| formula | case | functional | remark | result |
|---|---|---|---|---|
| bare Ru(0001) | reaction C5H9O2* → C4H9* + CO2 at a full inhibitor layer of pivalic acid (bound by tBuCOOH → C5H9O2* + ½ H2; 3.8 per nm²), 1.57 nm² cell | RPBE//r2SCAN+rVV10 | r2SCAN+rVV10 missed its lab check on layers' densities and losses; other bonds change too | reaction energy (to the adsorbed products) 1.76 eV; reaction energy (to the separated products) 0.37 eV; desorption energy of the gaseous product -1.39 eV |
| SiH3SiH(a) → SiH3(a) + SiH(a) at the Si-terminated CoSi2(111) surface | - | RPBE//rev-vdW-DF2 | not checked against measurements | reaction energy (each species adsorbed separately) -0.68 eV |
| dissociation of adsorbed Si2H6 into 2 adsorbed SiH3 on Ir(111) at a Si precoverage of 7.8 nm⁻² | simulation cell of 1.03 nm² in the surface plane | RPBE//rev-vdW-DF2 | not checked against measurements | reaction energy (each species adsorbed separately) -1.25 eV |
| bare TiN(100) surface | reaction GaCl3 → GaCl2* + Cl*, lateral cell area: 1.16 nm² | RPBE//r2SCAN+rVV10 | not checked against measurements; other bonds change too | reaction energy (from the separated reactants to the adsorbed products) -1.98 eV |
| amorphous WO3 with 4.1 OH per nm² (a model of tungsten's native oxide) | reaction Si(nPr)(OMe)3 → Si(nPr)(OMe)2* + OMe* (Si(nPr)(OMe)3 = trimethoxy(propyl)silane), 1.46 nm² cell | rev-vdW-DF2//r2SCAN+rVV10 | not checked against measurements; one patch of a glass that a learned potential made | reaction energy (from the separated reactants to the adsorbed products) -1.18 eV |
| Mo(110) with 0.9 F per nm² on its terrace | etch step *MoO + *F → MoOF(g) (the Mo is an adatom, and takes F from the terrace), 1.12 nm² cell | rev-vdW-DF2//r2SCAN+rVV10 | not checked against measurements | reaction energy (to the adsorbed products, before desorption) -0.37 eV; reaction energy (to the adsorbed product in its lowest form found) -0.54 eV |
| the reaction N2H4* → 2 NH2* on Rh(111) precovered with 2.0 CH2CHCH2 per nm² | 1.01 nm² cell | RPBE//rev-vdW-DF2 | not checked against measurements | reaction energy (each species adsorbed separately) -1.22 eV |
| the reaction SiN(CH3)2* + H* → HN(CH3)2* + Si* on Si-terminated hexagonal MoSi2(10-11) | - | RPBE//rev-vdW-DF2 | not checked against measurements | reaction energy (each species adsorbed separately) 0.34 eV |
| beta-Si3N4 (0001) with 6.0 OH and 6.0 NH groups per nm² | reaction Ru(PhEt)(Et-chd) → RuC8H12(H)* + C8H10* (addition of the surface's N-H to its Et-chd ligand and its Ru, with what it took from the surface in brackets, in which further bonds part too; Ru(PhEt)(Et-chd) = (1-ethyl-1,4-cyclohexadiene)(ethylbenzene)ruthenium), lateral cell area: 1.50 nm² | ωB97M-V//r2SCAN+rVV10 | not checked against measurements; other bonds change too; the path runs on past a lower product; the slab has a lower form | reaction energy (from the separated reactants to the adsorbed products) 0.77 eV |
| cyclo[CH2CH2CH2CH2CH2]_ads → cyclo[CH2CH2CH2CH2CH]_ads + H_ads at the copper (111) surface | - | RPBE//rev-vdW-DF2 | not checked against measurements | reaction energy (each species adsorbed separately) 1.33 eV |
| CCCCC(ads) → CCCC(ads) + C(ads) on mixed-terminated (Ni/Si) NiSi(111) | - | r2SCAN+rVV10//rev-vdW-DF2 | not checked against measurements; the surface itself rearranges | reaction energy (each species adsorbed separately) -0.39 eV |
| the reaction HCOOH* + Cl* → HCOO* + HCl* on Co(0001) | - | rev-vdW-DF2 | not checked against measurements | reaction energy (each species adsorbed separately) 0.98 eV |
| decomposition of surface-bound HCl to Cl* and H* on Si-terminated C54 TiSi2 (111) | - | r2SCAN+rVV10//rev-vdW-DF2 | not checked against measurements | reaction energy (each species adsorbed separately) -1.13 eV |
| dissociation of adsorbed AlH(N(CH3)3) into adsorbed AlH and adsorbed N(CH3)3 on Al-terminated Al3Ti(110) | - | RPBE//rev-vdW-DF2 | this method puts whole depositions too far uphill | reaction energy (each species adsorbed separately) 0.00 eV |
| amorphous Al2O3 with 7.2 OH per nm² | reaction O-H* + Mo(NtBu)2(NMe2)2 → O-Mo(NtBu)2(NMe2)* + HNMe2 (Mo(NtBu)2(NMe2)2 = bis(tert-butylimido)bis(dimethylamido)molybdenum) at a full inhibitor layer of ethanol (bound by EtOH + OH* → C2H5O* + H2O; 5.4 per nm²), 1.11 nm² cell | optB88-vdW//r2SCAN+rVV10 | not checked against measurements; a surface atom is drawn up, over an unknown barrier; one patch of a glass that a learned potential made; the separated products may be too high; the slab has a lower form | reaction energy (from the separated reactants to the separated products) 0.84 eV |
| bare tungsten(110) | reaction [CH2O]* + Mo(NtBu)2(NMe2)2 → NMe2* + [CH2O]Mo(NtBu)2(NMe2)* (Mo(NtBu)2(NMe2)2 = bis(tert-butylimido)bis(dimethylamido)molybdenum) at a full inhibitor layer of trimethoxy(propyl)silane (bound by Si(nPr)(OMe)3 → SiC5H13O2* + CH2O* + ½ H2; 2.0 per nm²), lateral cell area: 1.48 nm² | rev-vdW-DF2//r2SCAN+rVV10 | not checked against measurements | reaction energy (from the separated reactants to the adsorbed products) 1.35 eV |